Relaxed structures from a DFT study of a Ge vacancy near the interface of SiO2 on Si0.75Ge0.25(001) strained to Si

They can include metastable forms and reference structures, such as a clean host or a free molecule. Learned potentials proposed many of the starting structures, and made any amorphous part.

A periodic cell (Ge19H6O69Si113), relaxed in r2SCAN:
207
Lattice="10.8886 0 0 0 10.8886 0 0.5327 0.1803 30.2467" pbc="T T T"
O 2.748 8.22 0.147
O 8.356 2.624 0.248
Si 4.418 4.124 0.649
Si 1.642 7.09 0.635
Si 3.886 9.339 0.589
Si 1.297 1.285 0.73
Si 7.458 7.378 0.72
Si 7.236 1.539 0.8
Si 9.471 3.716 0.793
Si 9.145 9.106 0.755
Si 5.554 8.233 1.844
Si 2.845 5.425 1.879
Si 8.359 5.487 1.862
Si 2.821 0.044 1.998
Si 0.073 8.198 2.001
Si 5.696 2.802 2.087
Si 8.285 10.821 2.134
Si 0.065 2.599 2.203
Si 4.269 6.818 3.241
Si 4.221 1.421 3.34
Si 1.517 4.08 3.336
Si 9.649 6.754 3.347
Si 7.054 4.205 3.374
Si 1.464 9.547 3.363
Si 6.795 9.507 3.377
Si 9.612 1.274 3.533
Si 2.962 2.848 4.732
Ge 5.935 5.849 4.732
Si 7.973 7.869 4.651
Si 2.896 8.166 4.651
Si 8.314 2.779 4.775
Ge 0.121 5.413 4.759
Ge 5.507 10.897 4.786
Ge 10.938 10.745 4.858
Ge 1.524 1.393 6.12
Si 4.398 4.286 6.102
Ge 1.537 6.835 6.116
Si 9.432 9.299 6.134
Si 4.242 9.416 6.147
Ge 6.934 1.41 6.16
Si 9.581 4.145 6.191
Si 5.574 2.807 7.518
Si 2.916 5.469 7.511
Si 8.171 5.561 7.541
Si 5.669 8.051 7.547
Si 10.962 8.136 7.5
Si 2.877 10.846 7.527
Si 8.274 10.84 7.512
Si 10.992 2.75 7.551
Si 4.196 1.407 8.832
Si 9.631 1.348 8.879
Si 1.541 4.073 8.855
Si 6.961 4.098 8.908
Si 4.217 6.834 8.921
Si 9.637 6.784 8.884
Si 1.46 9.506 8.851
Si 6.914 9.51 8.892
Si 8.311 8.172 10.237
Ge 5.52 10.923 10.249
Si 2.888 2.74 10.258
Si 8.31 2.73 10.283
Ge 5.564 5.425 10.31
Ge 11.024 5.394 10.255
Si 2.836 8.209 10.267
Ge 10.998 10.86 10.281
Ge 1.535 1.372 11.664
Ge 6.892 1.413 11.698
Si 4.213 4.06 11.704
Si 9.669 4.055 11.686
Ge 1.513 6.792 11.671
Ge 6.978 6.832 11.694
Si 9.606 9.482 11.654
Si 4.158 9.58 11.663
Si 11.046 2.716 13.045
Si 10.94 8.105 13.011
Si 5.553 8.244 12.986
Si 8.226 10.826 12.99
Si 2.91 5.432 13.072
Si 8.342 5.427 13.086
Si 2.858 10.909 13.13
Si 5.538 2.778 13.165
Si 9.609 1.292 14.25
Si 1.423 9.434 14.315
Si 1.554 4.058 14.41
Si 4.27 6.893 14.368
Si 6.876 9.529 14.428
Si 6.982 4.136 14.499
Si 9.646 6.798 14.498
Si 4.184 1.419 14.563
Si 10.898 10.754 15.586
Si 8.377 2.654 15.703
Si 2.808 8.163 15.701
Ge 11.09 5.412 15.819
Ge 5.774 5.746 15.838
Si 8.267 8.217 15.805
Si 3.026 2.975 15.948
Ge 5.579 10.918 15.91
O 1.07 0.89 16.304
Si 10.076 3.621 16.986
Si 4.213 4.606 17.079
Si 1.817 6.577 17.12
Si 3.956 9.613 17.1
Si 9.417 9.756 17.094
Si 7.301 1.165 17.154
Si 0.81 2.01 17.448
O 2.318 2.627 17.448
Ge 6.937 7.184 17.507
O 3.033 5.61 17.647
O 8.37 10.906 17.651
H 3.024 10.539 17.802
O 5.026 3.987 18.348
H 9.644 3.988 18.346
O 1.109 7.219 18.438
O 9.997 8.971 18.415
O 6.811 2.019 18.457
Si 5.338 8.57 18.62
O 11.201 1.218 18.77
Si 6.325 3.417 19.113
O 7.552 4.486 19.161
O 9.596 6.425 19.194
Si 10.638 7.68 19.169
Si 8.014 6.039 19.388
O 5.933 9.866 19.461
O 4.758 7.541 19.77
Si 10.921 1.253 20.358
O 5.847 3.126 20.613
O 9.332 1.196 20.726
O 11.05 8.149 20.661
O 0.672 2.624 20.893
O 4.646 0.808 21.021
O 7.754 6.351 20.976
Si 5.638 10.425 20.959
O 0.703 10.793 20.977
O 3.26 2.994 21.242
Si 4.566 7.683 21.379
Si 4.716 2.364 21.471
O 1.589 4.987 21.639
Si 10.935 9.452 21.613
O 7.038 10.912 21.576
O 3.04 7.286 21.735
Si 8.595 0.265 21.844
Si 1.782 3.367 21.794
O 4.934 9.214 21.785
O 9.351 9.722 21.856
O 5.526 6.687 22.204
Si 7.024 6.129 22.414
Si 2.329 6.092 22.563
O 7.005 4.566 22.863
O 5.213 2.55 23.003
O 0.783 9.178 23.014
O 8.743 0.966 23.284
O 1.521 2.837 23.295
O 3.475 5.266 23.355
O 7.707 6.98 23.614
O 1.335 6.708 23.671
Si 6.218 3.519 23.83
H 1.988 3.234 24.039
Si 0.661 8.081 24.19
O 10.014 7.774 24.5
Si 8.095 1.217 24.734
O 7.218 2.577 24.678
O 5.363 4.392 24.894
Si 3.932 5.13 24.889
Si 8.58 7.24 24.952
O 7.184 10.818 25.16
O 2.775 4.188 25.538
O 1.362 8.637 25.516
O 4.04 6.581 25.578
O 9.327 1.443 25.755
O 8.734 5.838 25.765
O 7.945 8.382 25.921
O 5.427 8.848 25.95
H 2.825 10.62 26.098
Si 6.871 9.575 26.163
O 0.756 2.712 26.393
Si 4.534 7.682 26.66
Si 2.139 9.457 26.671
Si 2.037 3.586 26.843
Si 10.155 2.25 26.876
O 9.344 3.619 27.214
Si 8.96 5.198 27.237
O 3.239 8.418 27.296
O 3.099 2.64 27.608
O 5.246 4.203 27.655
O 6.9 10.203 27.666
O 1.636 4.84 27.772
O 5.401 6.875 27.778
O 1.082 9.974 27.785
O 5.393 1.502 27.954
O 10.162 6.025 27.973
O 10.35 1.211 28.11
O 7.584 5.364 28.059
Si 4.562 2.854 28.258
Si 6.005 5.477 28.338
Si 6.112 0.26 28.721
Si 0.579 5.507 28.793
Si 11.026 10.793 28.81
O 9.918 9.779 29.431
H 7.734 7.361 29.52
O 4.993 10.251 29.48
O 1.352 6.693 29.572
O 7.154 0.914 29.764
O 10.956 4.344 29.788
O 4.442 3.131 29.851
O 5.761 5.391 29.946
H 2.373 2.426 30.016
O 0.978 0.369 30.104

A periodic cell (Ge19H6O69Si113), relaxed in r2SCAN:
207
Lattice="10.8886 0 0 0 10.8886 0 0.5327 0.1803 30.2467" pbc="T T T"
O 2.83 8.182 0.204
O 8.341 2.631 0.375
Si 1.661 7.094 0.639
Si 1.297 1.292 0.705
Si 4.441 4.119 0.68
Si 3.956 9.304 0.672
Si 7.453 7.367 0.81
Si 9.125 9.106 0.789
Si 7.218 1.55 0.924
Si 9.414 3.769 0.912
Si 2.837 5.408 1.871
Si 2.847 0.059 1.969
Si 0.086 8.213 1.988
Si 5.59 8.175 2.018
Si 8.301 5.531 2.059
Si 0.059 2.594 2.19
Si 5.702 2.88 2.21
Si 8.248 10.761 2.233
Si 4.251 1.39 3.344
Si 1.549 4.03 3.304
Si 4.196 6.766 3.327
Si 1.44 9.598 3.321
Si 9.729 6.794 3.428
Si 9.575 1.308 3.529
Si 6.953 4.346 3.611
Si 6.887 9.362 3.601
Si 2.817 8.2 4.614
Si 2.908 2.746 4.717
Ge 0.208 5.377 4.726
Si 8.289 2.807 4.802
Ge 0.098 10.844 4.832
Ge 5.532 10.874 4.801
Si 8.34 7.92 5.004
Ge 5.538 5.781 5.11
Ge 1.52 1.396 6.125
Si 9.69 4.098 6.143
Ge 1.544 6.833 6.118
Si 4.128 9.473 6.092
Ge 6.932 1.409 6.172
Si 4.183 4.106 6.15
Si 9.639 9.459 6.195
Si 8.342 5.685 7.25
Si 5.489 7.926 7.248
Si 10.994 2.715 7.546
Si 5.563 2.796 7.517
Si 2.818 5.402 7.538
Si 0.172 8.184 7.533
Si 8.278 10.846 7.513
Si 2.866 10.879 7.519
Si 6.994 4.237 8.712
Si 6.879 9.36 8.693
Si 4.215 1.391 8.829
Si 4.179 6.793 8.847
Si 9.673 6.812 8.816
Si 9.608 1.357 8.877
Si 1.484 4.035 8.888
Si 1.509 9.541 8.881
Si 8.287 8.149 10.148
Ge 5.533 10.817 10.14
Si 2.891 2.721 10.244
Si 8.287 2.817 10.173
Ge 5.585 5.438 10.22
Ge 10.984 5.392 10.234
Si 2.866 8.201 10.237
Ge 10.986 10.871 10.267
Ge 1.532 1.369 11.649
Ge 6.887 1.406 11.563
Si 4.231 4.067 11.637
Ge 1.508 6.79 11.621
Ge 6.974 6.829 11.643
Si 9.577 9.471 11.586
Si 4.18 9.557 11.638
Si 9.632 4.063 11.66
Si 8.219 10.846 12.913
Si 11.031 2.721 13.005
Si 2.916 5.431 13.015
Si 10.925 8.107 12.957
Si 5.564 8.232 12.959
Si 5.537 2.752 13.085
Si 8.321 5.431 13.055
Si 2.861 10.897 13.092
Si 9.601 1.287 14.203
Si 4.267 6.885 14.331
Si 1.413 9.429 14.272
Si 1.553 4.062 14.359
Si 6.967 4.118 14.447
Si 6.879 9.544 14.378
Si 4.183 1.416 14.514
Si 9.637 6.801 14.455
Si 10.886 10.748 15.548
Si 8.368 2.647 15.656
Si 2.801 8.156 15.66
Ge 11.087 5.415 15.77
Ge 5.763 5.726 15.801
Si 8.257 8.221 15.763
Si 3.016 2.972 15.902
Ge 5.575 10.918 15.87
O 1.045 0.882 16.287
Si 10.065 3.624 16.934
Si 7.295 1.167 17.118
Si 4.201 4.596 17.05
Si 1.808 6.573 17.083
Si 3.949 9.611 17.059
Si 9.406 9.752 17.058
Si 0.794 2.014 17.42
O 2.305 2.625 17.401
Ge 6.924 7.18 17.471
O 3.021 5.604 17.612
O 8.365 10.909 17.616
H 3.014 10.542 17.751
O 5.009 3.979 18.324
H 9.622 4.008 18.286
O 6.805 2.023 18.421
O 1.097 7.215 18.399
O 9.99 8.972 18.381
Si 5.322 8.568 18.594
O 11.193 1.252 18.762
Si 6.314 3.416 19.085
O 7.537 4.49 19.13
Si 10.63 7.681 19.137
O 9.584 6.429 19.168
Si 8.003 6.041 19.368
O 5.92 9.864 19.434
O 4.745 7.541 19.749
Si 10.922 1.258 20.353
O 5.848 3.125 20.589
O 11.048 8.149 20.628
O 9.335 1.203 20.732
O 0.681 2.615 20.913
Si 5.635 10.422 20.936
O 0.701 10.787 20.946
O 4.649 0.809 21.005
O 7.752 6.338 20.962
O 3.268 2.995 21.245
Si 4.561 7.681 21.361
Si 4.725 2.363 21.46
Si 10.933 9.447 21.587
O 7.039 10.903 21.55
O 1.595 4.979 21.658
O 3.042 7.274 21.733
Si 8.592 0.259 21.837
Si 1.793 3.36 21.809
O 4.929 9.213 21.762
O 9.351 9.717 21.834
O 5.527 6.69 22.186
Si 7.025 6.134 22.406
Si 2.332 6.09 22.577
O 6.994 4.578 22.876
O 5.23 2.545 22.99
O 0.78 9.173 22.989
O 8.728 0.938 23.289
O 1.544 2.829 23.313
O 3.47 5.272 23.388
O 7.713 6.995 23.599
O 1.329 6.714 23.671
Si 6.215 3.518 23.837
H 1.978 3.25 24.061
Si 0.662 8.093 24.182
O 10.015 7.793 24.506
Si 8.102 1.219 24.745
O 7.225 2.578 24.676
O 5.345 4.363 24.911
Si 3.936 5.145 24.922
Si 8.58 7.249 24.945
O 7.195 10.83 25.21
O 1.382 8.657 25.494
O 2.762 4.259 25.616
O 4.099 6.606 25.58
O 9.351 1.463 25.743
O 8.729 5.838 25.745
O 7.945 8.382 25.927
O 5.44 8.883 26.064
Si 6.901 9.59 26.224
H 2.828 10.618 26.175
O 0.788 2.699 26.418
Si 4.546 7.682 26.711
Si 2.127 9.439 26.696
Si 10.174 2.255 26.879
Si 2.056 3.578 26.903
O 9.373 3.633 27.214
Si 8.985 5.213 27.22
O 3.216 8.385 27.32
O 3.15 2.629 27.616
O 5.317 4.156 27.695
O 6.994 10.223 27.725
O 5.392 6.841 27.82
O 1.031 9.927 27.789
O 1.623 4.749 27.918
O 10.208 6.054 27.905
O 5.395 1.443 28.024
O 10.344 1.207 28.113
O 7.622 5.39 28.065
Si 4.601 2.823 28.3
Si 6.043 5.456 28.367
Si 6.172 0.238 28.796
Si 0.556 5.543 28.832
Si 11.007 10.783 28.816
O 9.883 9.806 29.47
O 1.37 6.738 29.557
H 7.707 7.3 29.623
O 5.121 10.153 29.557
O 7.151 0.962 29.856
O 4.472 3.111 29.893
O 10.801 4.514 29.89
H 2.34 2.456 29.991
O 5.813 5.36 29.975
O 1.004 0.356 30.082

A periodic cell (Ge19H6O69Si113, charge +1, net moment 1 μB), relaxed in r2SCAN:
207
Lattice="10.8886 0 0 0 10.8886 0 0.5327 0.1803 30.2467" pbc="T T T"
O 2.833 8.229 0.168
O 8.348 2.725 0.286
Si 1.689 7.127 0.616
Si 3.958 9.345 0.632
Si 1.298 1.309 0.691
Si 4.443 4.148 0.658
Si 9.148 9.13 0.737
Si 7.252 1.617 0.825
Si 7.464 7.398 0.764
Si 9.45 3.807 0.863
Si 2.875 5.45 1.896
Si 2.851 0.083 1.96
Si 8.32 5.555 1.996
Si 0.105 8.234 1.954
Si 5.595 8.219 1.953
Si 8.296 10.857 2.109
Si 0.076 2.631 2.177
Si 5.715 2.885 2.155
Si 4.238 1.443 3.324
Si 1.536 4.09 3.315
Si 4.277 6.815 3.34
Si 1.473 9.592 3.308
Si 9.722 6.826 3.365
Si 6.857 9.549 3.417
Si 9.616 1.307 3.498
Si 7.006 4.315 3.539
Si 2.847 8.196 4.626
Si 2.919 2.804 4.712
Ge 0.161 5.425 4.738
Si 8.321 8.189 4.687
Ge 5.513 0.033 4.774
Si 8.3 2.769 4.77
Ge 0.124 10.84 4.819
Ge 5.678 5.739 5.085
Ge 1.541 1.405 6.109
Si 9.675 4.06 6.124
Ge 1.546 6.835 6.116
Si 4.157 9.483 6.084
Ge 6.93 1.409 6.165
Si 4.235 4.134 6.167
Si 9.61 9.47 6.162
Si 5.519 7.996 7.335
Si 5.53 2.737 7.535
Si 8.314 5.349 7.521
Si 2.833 5.412 7.536
Si 11.002 8.146 7.5
Si 2.847 10.849 7.523
Si 8.276 10.852 7.51
Si 11.001 2.698 7.555
Si 6.897 9.396 8.746
Si 4.176 1.353 8.849
Si 9.619 6.789 8.823
Si 9.613 1.336 8.888
Si 1.489 4.036 8.881
Si 6.918 4.061 8.88
Si 4.194 6.783 8.863
Si 1.469 9.495 8.863
Ge 10.969 5.366 10.243
Si 8.269 8.132 10.186
Si 2.845 8.179 10.24
Ge 5.513 10.814 10.181
Si 2.871 2.708 10.26
Si 8.292 2.712 10.275
Ge 5.554 5.417 10.28
Ge 10.984 10.839 10.278
Ge 6.865 1.352 11.641
Ge 1.492 6.771 11.633
Si 9.573 9.449 11.611
Ge 1.516 1.349 11.663
Si 4.201 4.042 11.676
Si 9.627 4.042 11.687
Ge 6.961 6.809 11.677
Si 4.156 9.534 11.651
Si 11.025 2.698 13.033
Si 2.888 5.409 13.043
Si 10.919 8.084 12.979
Si 5.542 8.213 12.982
Si 8.208 10.796 12.961
Si 5.52 2.736 13.123
Si 8.313 5.411 13.083
Si 2.847 10.879 13.11
Si 9.583 1.269 14.224
Si 1.403 9.41 14.291
Si 1.537 4.042 14.39
Si 4.248 6.865 14.352
Si 6.86 9.509 14.415
Si 4.168 1.394 14.54
Si 6.955 4.104 14.477
Si 9.63 6.781 14.481
Si 10.877 10.734 15.564
Si 8.356 2.63 15.68
Si 2.789 8.14 15.683
Ge 11.074 5.395 15.802
Ge 5.753 5.718 15.822
Si 8.251 8.198 15.787
Si 3.011 2.956 15.926
Ge 5.561 10.899 15.896
O 1.043 0.876 16.278
Si 10.056 3.602 16.961
Si 7.282 1.15 17.143
Si 4.196 4.582 17.073
Si 1.799 6.558 17.109
Si 3.934 9.596 17.083
Si 9.4 9.738 17.08
Si 0.789 1.991 17.431
O 2.3 2.606 17.419
Ge 6.919 7.169 17.493
O 3.012 5.586 17.629
O 8.353 10.89 17.629
H 2.994 10.529 17.765
O 5.009 3.965 18.338
H 9.612 3.977 18.314
O 6.798 2.01 18.44
O 1.093 7.206 18.421
O 9.987 8.958 18.395
Si 5.319 8.565 18.614
O 11.187 1.211 18.756
Si 6.314 3.406 19.106
O 7.537 4.479 19.137
O 9.581 6.417 19.174
Si 10.625 7.67 19.161
Si 8.003 6.028 19.383
O 5.913 9.868 19.44
O 4.752 7.533 19.762
Si 10.925 1.248 20.352
O 5.85 3.122 20.608
O 11.038 8.145 20.647
O 9.338 1.196 20.723
O 0.688 2.616 20.879
Si 5.637 10.425 20.948
O 4.651 0.81 21.019
O 7.745 6.342 20.966
O 0.707 10.783 20.955
O 3.268 2.998 21.249
Si 4.561 7.681 21.375
Si 4.721 2.363 21.477
O 1.591 4.983 21.643
Si 10.938 9.449 21.604
O 7.045 10.901 21.551
O 3.037 7.281 21.73
Si 8.597 0.266 21.841
Si 1.785 3.363 21.794
O 4.932 9.213 21.77
O 9.359 9.726 21.86
O 5.526 6.692 22.201
Si 7.025 6.135 22.414
Si 2.329 6.089 22.566
O 7.001 4.576 22.869
O 5.225 2.55 23.006
O 0.798 9.173 22.998
O 8.732 0.976 23.278
O 1.517 2.831 23.294
O 3.477 5.272 23.364
O 7.716 6.995 23.602
O 1.335 6.708 23.673
Si 6.219 3.527 23.838
H 1.968 3.238 24.04
Si 0.67 8.087 24.184
O 10.021 7.793 24.498
Si 8.105 1.238 24.735
O 7.225 2.594 24.688
O 5.358 4.392 24.905
Si 3.941 5.155 24.898
Si 8.587 7.256 24.943
O 7.203 10.839 25.178
O 1.377 8.649 25.507
O 2.775 4.247 25.577
O 4.082 6.614 25.568
O 9.346 1.477 25.747
O 8.738 5.852 25.756
O 7.956 8.394 25.921
O 5.447 8.889 26.012
H 2.843 10.626 26.104
Si 6.904 9.6 26.187
O 0.784 2.719 26.399
Si 4.553 7.7 26.677
Si 2.151 9.463 26.666
Si 10.175 2.276 26.87
Si 2.054 3.601 26.867
O 9.384 3.653 27.226
Si 8.988 5.231 27.229
O 3.242 8.42 27.304
O 3.13 2.659 27.618
O 5.303 4.191 27.682
O 6.978 10.242 27.689
O 1.632 4.806 27.848
O 5.407 6.873 27.793
O 1.087 9.983 27.779
O 10.198 6.078 27.938
O 5.383 1.482 27.986
O 10.358 1.233 28.11
O 7.622 5.4 28.074
Si 4.588 2.858 28.278
Si 6.04 5.487 28.347
Si 6.171 0.281 28.743
Si 0.588 5.572 28.802
Si 11.028 10.806 28.792
O 9.913 9.795 29.415
O 1.415 6.754 29.539
O 5.126 10.215 29.54
H 7.716 7.336 29.579
O 7.171 1.016 29.779
O 4.467 3.141 29.879
O 10.901 4.522 29.882
H 2.352 2.45 29.963
O 5.795 5.404 29.96
O 0.976 0.371 30.102

A periodic cell (Ge19H6O69Si113, charge +2), relaxed in r2SCAN:
207
Lattice="10.8886 0 0 0 10.8886 0 0.5327 0.1803 30.2467" pbc="T T T"
O 2.79 8.211 0.173
O 8.352 2.655 0.289
Si 4.433 4.133 0.635
Si 1.666 7.092 0.623
Si 3.923 9.33 0.605
Si 1.29 1.283 0.69
Si 7.455 7.375 0.727
Si 9.139 9.101 0.727
Si 7.238 1.56 0.813
Si 9.462 3.75 0.826
Si 2.867 5.427 1.888
Si 8.326 5.512 1.92
Si 5.574 8.205 1.895
Si 2.835 0.058 1.962
Si 0.083 8.213 1.965
Si 5.699 2.834 2.109
Si 8.298 10.815 2.124
Si 0.079 2.608 2.181
Si 4.223 1.431 3.315
Si 1.531 4.079 3.316
Si 4.27 6.817 3.299
Si 9.693 6.759 3.348
Si 1.467 9.562 3.317
Si 7.038 4.238 3.446
Si 6.793 9.528 3.396
Si 9.616 1.28 3.499
Si 8.265 8.15 4.628
Si 2.859 8.181 4.63
Si 2.93 2.811 4.71
Ge 0.161 5.411 4.745
Ge 5.503 0.043 4.777
Si 8.313 2.754 4.759
Ge 0.109 10.807 4.816
Ge 5.745 5.691 4.892
Ge 1.534 1.4 6.111
Si 9.675 4.051 6.131
Si 4.29 4.175 6.15
Ge 1.544 6.837 6.113
Si 4.146 9.502 6.09
Ge 6.934 1.413 6.159
Si 9.559 9.424 6.171
Si 5.548 2.756 7.53
Si 2.865 5.438 7.522
Si 8.34 5.352 7.541
Si 11.002 8.145 7.504
Si 5.477 8.172 7.497
Si 2.842 10.869 7.537
Si 8.282 10.872 7.516
Si 11.015 2.708 7.56
Si 9.627 6.802 8.841
Si 6.922 9.479 8.829
Si 9.632 1.349 8.894
Si 4.181 1.379 8.851
Si 1.514 4.054 8.872
Si 6.926 4.074 8.889
Si 4.199 6.796 8.892
Si 1.467 9.508 8.867
Ge 10.991 5.377 10.248
Si 8.283 8.148 10.213
Ge 5.51 10.878 10.23
Si 2.879 2.73 10.268
Si 8.308 2.726 10.281
Ge 5.569 5.431 10.297
Si 2.841 8.203 10.259
Ge 10.992 10.852 10.292
Ge 1.501 6.784 11.649
Si 9.588 9.465 11.633
Ge 1.528 1.364 11.671
Ge 6.882 1.391 11.674
Si 4.211 4.057 11.69
Si 9.644 4.054 11.693
Ge 6.971 6.824 11.695
Si 4.16 9.554 11.667
Si 11.036 2.711 13.045
Si 10.93 8.098 12.997
Si 5.55 8.23 12.993
Si 8.219 10.814 12.977
Si 5.531 2.763 13.147
Si 2.898 5.424 13.056
Si 8.329 5.423 13.092
Si 2.854 10.898 13.127
Si 9.593 1.285 14.24
Si 1.416 9.422 14.305
Si 1.548 4.056 14.403
Si 4.258 6.883 14.365
Si 6.868 9.523 14.428
Si 6.972 4.122 14.495
Si 9.642 6.789 14.495
Si 4.182 1.409 14.554
Si 10.887 10.746 15.576
Si 8.37 2.646 15.699
Si 2.801 8.155 15.697
Ge 11.084 5.404 15.817
Ge 5.767 5.736 15.828
Si 8.258 8.206 15.792
Si 3.02 2.966 15.941
Ge 5.57 10.91 15.909
O 1.054 0.891 16.28
Si 10.071 3.611 16.982
Si 4.208 4.596 17.086
Si 1.809 6.572 17.123
Si 3.943 9.611 17.097
Si 9.408 9.745 17.096
Si 7.292 1.161 17.156
Si 0.802 1.995 17.447
O 2.312 2.614 17.43
Ge 6.931 7.178 17.51
O 3.025 5.601 17.634
O 8.362 10.898 17.634
H 3.002 10.546 17.773
O 5.025 3.976 18.341
H 9.629 3.99 18.334
O 6.806 2.016 18.45
O 1.103 7.218 18.43
O 9.995 8.963 18.404
Si 5.327 8.575 18.627
O 11.192 1.198 18.757
Si 6.323 3.412 19.12
O 7.548 4.484 19.141
O 9.592 6.423 19.178
Si 10.635 7.677 19.177
Si 8.018 6.028 19.398
O 5.922 9.876 19.445
O 4.758 7.535 19.763
Si 10.928 1.247 20.356
O 5.851 3.129 20.616
O 9.34 1.194 20.723
O 11.047 8.151 20.659
O 0.689 2.624 20.861
O 4.654 0.812 21.018
O 7.756 6.341 20.976
Si 5.641 10.428 20.957
O 0.713 10.789 20.967
O 3.267 2.999 21.245
Si 4.564 7.681 21.379
Si 4.719 2.365 21.481
O 1.59 4.987 21.635
Si 10.945 9.454 21.619
O 7.049 10.902 21.56
O 3.04 7.281 21.727
Si 8.601 0.267 21.845
Si 1.783 3.366 21.785
O 4.936 9.212 21.771
O 9.364 9.727 21.867
O 5.53 6.687 22.198
Si 7.025 6.127 22.42
Si 2.331 6.088 22.561
O 7.004 4.567 22.871
O 5.221 2.547 23.01
O 0.801 9.175 23.014
O 8.737 0.978 23.282
O 1.505 2.829 23.281
O 3.48 5.264 23.353
O 7.709 6.985 23.612
O 1.344 6.705 23.675
Si 6.22 3.521 23.841
H 1.97 3.221 24.027
Si 0.671 8.079 24.19
O 10.022 7.776 24.496
Si 8.099 1.226 24.735
O 7.221 2.584 24.694
O 5.361 4.391 24.905
Si 3.936 5.14 24.887
Si 8.589 7.243 24.945
O 7.196 10.824 25.171
O 1.364 8.633 25.524
O 2.775 4.215 25.555
O 4.058 6.594 25.573
O 9.333 1.452 25.759
O 8.74 5.839 25.762
O 7.957 8.381 25.925
O 5.44 8.864 25.982
H 2.829 10.622 26.104
Si 6.893 9.579 26.167
O 0.773 2.704 26.395
Si 4.544 7.687 26.663
Si 2.148 9.454 26.669
Si 2.049 3.583 26.845
Si 10.167 2.257 26.87
O 9.373 3.632 27.233
Si 8.977 5.209 27.229
O 3.247 8.418 27.307
O 3.118 2.639 27.609
O 5.283 4.186 27.675
O 6.947 10.21 27.678
O 1.639 4.805 27.817
O 5.405 6.868 27.785
O 1.097 9.969 27.8
O 5.393 1.483 27.987
O 10.179 6.048 27.965
O 10.359 1.22 28.117
O 7.61 5.378 28.076
Si 4.575 2.847 28.263
Si 6.027 5.478 28.332
Si 6.148 0.253 28.725
Si 0.584 5.526 28.79
Si 11.023 10.791 28.794
O 9.903 9.777 29.415
H 7.708 7.336 29.539
O 5.069 10.213 29.514
O 1.384 6.705 29.567
O 7.165 0.935 29.787
O 10.929 4.426 29.844
O 4.443 3.131 29.866
H 2.35 2.412 29.956
O 5.781 5.397 29.951
O 0.946 0.347 30.128
